Ga₃InMg₄Ba₂ (P4̄m2), Cd substitutional on Mg (Cd_Mg) (site 2 of 3), 1 in 16 | AM05 | electronic DOS in a window of about ±0.4 eV centered on the Fermi energy: 0.631 states/eV per atom
Pt₂RbSe₃ (R3̄m), P substitutional on Se (P_Se), 1 in 12 | DFT (PBEsol) | substitutional energy: 0.67 eV